First-principles data

Formula & System & Method & Remark & Thermochemical onset at 0 K [eV] \\
\hline
H-loss channel forming CO₂⁻ in DEA to gaseous O₂CH & parent molecule: the neutral radical of the formato ligand & B2GP-PLYP-D3(BJ)//ωB97X-D3(BJ) & not checked against measurements & -0.20 \\